{"formula": "zinc-blende GeSi", "case": "Br_Ge defect", "xc": "DD-RSH-CAM", "distance from the Br atom to its nearest neighbour, Si (charge +1) [Å]": 2.56, "displacement of the Br atom from the lattice site (charge +1) [Å]": 0.09, "distance from the Br atom to its nearest neighbour, Si (charge 0) [Å]": 2.55, "displacement of the Br atom from the lattice site (charge 0) [Å]": 0.60, "distance from the Br atom to its nearest neighbour, Si (charge -1) [Å]": 2.40, "displacement of the Br atom from the lattice site (charge -1) [Å]": 1.30}